{"formula": "(210)-oriented orthorhombic Ca1 Sr1 Tl1 surface", "sg": "#62", "xc": "DFT-PBEsol", "work function [eV]": 3.04}
{"formula": "RhCu4", "sg": "R-3m", "case": "(0001) surface", "xc": "DFT (r2SCAN)", "work function [eV]": 4.73}
{"formula": "(010)-oriented orthorhombic Fe1 Pa1 Sc2 surface", "sg": "#62", "xc": "DFT (r2SCAN)", "work function [eV]": 2.95}
{"formula": "SrLa3Te4", "sg": "Cmmm", "case": "(201) surface", "xc": "DFT-PBEsol", "work function [eV]": 2.89}
{"formula": "(010)-oriented orthorhombic Ca3 Cu4 Si4 surface", "sg": "#71", "xc": "DFT (r2SCAN)", "work function [eV]": 3.92}
{"formula": "(411)-oriented tetragonal Ga3 Nb5 surface", "sg": "#140", "xc": "DFT-PBEsol", "work function [eV]": 4.20}
{"formula": "(331)-oriented cubic Al1 Os2 Ta1 surface", "sg": "#225", "xc": "DFT (r2SCAN)", "work function [eV]": 4.67}
{"formula": "(012)-oriented low-temperature Mn4Al11 surface", "xc": "DFT (r2SCAN)", "work function [eV]": 4.22}